## Zr₃C₂ in R3̄m, No. 166, neutral missing Zr atom (VZr) (6-fold site), 35-atom cell
hybrid DFT (HSE06) results
DOS within ~0.4 eV of E_F: 0.430 states/eV per atom

## Y3Fe4B4C3 in I4/mmm
mBEEF results
DOS within ~0.4 eV of E_F: 0.438 states/eV per atom
spin polarization ratio near the Fermi energy: -43.76 %
max. atomic spin moment m_s: 1.997 μ_B

## TiSi₂ in C2/c, No. 15, Hf at the Ti position (HfTi), 1 in 10
DFT (r2SCAN) results
DOS within ~0.4 eV of E_F: 0.263 states/eV per atom

## Ca₂Pt₄CuGe₃ in P4̄m2, No. 115, neutral missing Pt atom (VPt) (site 3 of 3), 30-atom cell
r²SCAN+SOC results
DOS within ~0.4 eV of E_F: 0.461 states/eV per atom

## Mn2RhGa in F-43m, neutral Ga-on-Mn antisite (next to 4 Mn and 4 Rh), 32-atom cell
N12 results
remark: not the ground state
DOS within ~0.4 eV of E_F: 1.251 states/eV per atom
spin polarization ratio near the Fermi energy: -12.78 %
total spin moment m_s of the cell: 44.62 μ_B
max. atomic spin moment m_s: 2.887 μ_B

## Ba3Cu4P4 in P-3m1, neutral P interstitial, 33-atom cell
DFT-PBEsol results
DOS within ~0.4 eV of E_F: 0.329 states/eV per atom

## MgZr₃Ru₂ in P4/mmm, No. 123
optB86b-vdW results
DOS within ~0.4 eV of E_F: 0.598 states/eV per atom

## Ti5Ru4Zn in P4/mmm, neutral Ru vacancy (site 2 of 2), 40-atom cell
HISS results
DOS within ~0.4 eV of E_F: 0.284 states/eV per atom

## Mg₃Rh₃In in R3̄m, No. 166, neutral In on the Mg site (InMg), 28-atom cell
hybrid DFT (HSE06) results
DOS within ~0.4 eV of E_F: 0.204 states/eV per atom

## La₃RhZn₃SnGe in P6̄, No. 174
DFT (r2SCAN) results
DOS within ~0.4 eV of E_F: 0.401 states/eV per atom
excess enthalpy over a mechanical mixture of P6̄2m La₃RhZn₃Sn₂ and P6̄2m La₃RhZn₃Ge₂: 8.353 meV atom⁻¹

## ZrTiTe2Se2 in P2/m
DFT (LDA) results
DOS within ~0.4 eV of E_F: 0.416 states/eV per atom

## Ti2AlN in P63/mmc, Rh substituting for Al, 12.5% Rh
N12 results
DOS within ~0.4 eV of E_F: 0.494 states/eV per atom

## Nb₃SiC in Cmcm, No. 63, N at the C position (NC), 1 in 6
DFT (LDA) results
DOS within ~0.4 eV of E_F: 0.456 states/eV per atom

## L21 TiCu₂Al
mBEEF results
DOS within ~0.4 eV of E_F: 0.418 states/eV per atom

## Ti₆NbMoC₄ in R3m, No. 160
hybrid DFT (HSE06) results
DOS within ~0.4 eV of E_F: 0.484 states/eV per atom

## WPt₁₄Pd in P4/mmm, No. 123, Ni at the Pt position (NiPt) (site 1 of 5), 1 in 28
DFT-PBEsol results
DOS within ~0.4 eV of E_F: 1.234 states/eV per atom
spin polarization ratio near the Fermi energy: -3.95 %
max. atomic spin moment m_s: 0.615 μ_B